DFT results

When In3CuAl3Ge2 (P-62m, no. 189) is calculated with PET-OMat-S (machine-learned potential), the Voigt–Reuss–Hill shear modulus is 21.42 GPa, the Hill Young's modulus E_H is 56.92 GPa, the c11 is 85.42 GPa, the c12 is 46.77 GPa, the c13 is 40.53 GPa and the c33 is 74.08 GPa. We ran HSE06 on the (101) face of Ca3Ga2O6 (I4/mmm, no. 139) (slab thickness = 7.4 Å) and found that its specific surface energy is 0.76 J m-2. We ran HSE06 on NbPd3 (P63/mmc, no. 194) and found that its heat of formation is -0.52 eV/atom. When Fe2Pd2NiPt5 (P1) is calculated with r2SCAN, the heat of formation is -0.21 eV/atom. When a nanosheet of SnH2F2 (P21, no. 4) (1 layer thick) is calculated with HSE06+D3(BJ), the computed band gap E_g is 5.32 eV. We ran HSE06 on the (110) surface of WAlO4 (C2/m) (9.7 Å film) and found that its computed minimum direct energy gap is 2.243 eV. When MoPt5 (P-62m, no. 189) is calculated with BEEF-vdW, the computed band gap E_g is 0.00 eV. We ran HSE12s on a Mg-for-Cd substitution (Mg_Cd) (site 1 of 2) in CdHgSSe (Pm, no. 6) (1 in every 8 substituted) and found that its computed max. energy gap near E_F is 1.006 eV and its computed HOMO-LUMO energy gap ΔE_HL is 1.006 eV. We ran r2SCAN on Hf2Ti2Al3 (Cmmm, no. 65) and found that its lattice parameter a is 5.250 angstrom, its lattice parameter b is 9.086 angstrom and its unit-cell parameter c is 5.156 angstrom. When Ti2TaP (Cmcm) is calculated with r2SCAN, the lattice parameter a is 3.405 angstrom, the lattice parameter b is 9.404 angstrom, the unit-cell parameter c is 7.713 angstrom, the ρ is 8.275 g/cm3, the mean distance to the closest neighbouring atom is 2.518 angstrom and the mean Ta–neighbor distance (15 nearest neighbors) is 2.997 angstrom. We ran SG4 on a neutral Y-on-Sc antisite in YScAgCu (P4mm) (32-atom cell, from the pure elements) (remark: doubtful: it includes the strain energy of another functional's geometry) and found that its formation energy E_f is 0.00 eV. When the neutral Ar interstitial (Ar_i) in In4AlPAs4 (Cm, no. 8) (30-atom supercell, elemental reference states) is calculated with r2SCAN, the formation energy E_f is 3.43 eV. We ran HISS on a Pb-for-Bi substitution (Pb_Bi) in La4BiAsSe2 (P2/m, no. 10) (25% Pb doping) and found that its density of electronic states g(E) within roughly 0.4 eV on either side of the Fermi level is 0.324 states/eV per atom. We ran r2SCAN on a neutral O self-interstitial (O_i) in CaGa2As2O7 (R32, no. 155) (36-atom supercell, elemental reference states) and found that its formation energy E_f is -1.13 eV. When Hf4Cr3C2N5 (R3m, no. 160) is calculated with PET-OMat-S (machine-learned potential), the heat of formation is -1.02 eV/atom. We ran PBEsol on Li substituting for Pd (site 4 of 4) in Zr2Pd9Zn (P4/mmm) (1 in 36) and found that its lattice parameter a is 3.940 angstrom, its unit-cell parameter c is 11.73 angstrom, its average distance from the dopant site to its 12 nearest neighbors is 2.759 angstrom and its atomic volume change ΔΩ/Ω_0 is -0.200 %. We ran PBEsol on CoNi3Cu4 (R3m, no. 160) (remark: without LO-TO splitting) and found that its maximum zone-center phonon frequency (no LO-TO splitting) is 294 cm-1. When the neutral Ge vacancy (V_Ge) in Zr4Co7Ge6 (Im-3m, no. 229) (supercell size: 34 atoms) is calculated with GAM, the density of electronic states g(E) within roughly 0.4 eV on either side of the Fermi level is 0.678 states/eV per atom. We ran MS-B86bl on the (110) face of HfZrTi2N4 (P4mm, no. 99) (slab thickness = 8.8 Å) and found that its density of electronic states g(E) within roughly 0.2 eV on either side of the Fermi level is 0.438 states/eV per atom. We ran r2SCAN on La3Ru2 (R-3c, no. 167) and found that its lattice parameter a is 7.276 angstrom and its unit-cell parameter c is 18.75 angstrom. We ran r2SCAN on the (11-20) surface of TiNbCAs (P-6m2) (6.5 Å film) (remark: doubtful: it includes the strain energy of another functional's geometry) and found that its specific surface energy is 2.28 J m-2. When the neutral Pd vacancy (V_Pd) in MnPd2Au (P4/mmm, no. 123) (supercell size: 32 atoms) is calculated with PBEsol, the density of electronic states g(E) within roughly 0.4 eV on either side of the Fermi level is 0.475 states/eV per atom, the spin polarization near E_F is 15.88 %, the total spin moment per cell is 34.71 μ_B and the largest single-site spin moment (m_max) is 4.007 μ_B. When the (0001) face of D019 Ti3Sn (P63/mmc, no. 194) (slab thickness = 7.0 Å) is calculated with r2SCAN, the density of electronic states g(E) within roughly 0.2 eV on either side of the Fermi level is 1.666 states/eV per atom. When Y2Nb16C9 (R3m, no. 160) (far configuration) is calculated with r²SCAN-L, the density of electronic states g(E) within roughly 0.4 eV on either side of the Fermi level is 0.595 states/eV per atom.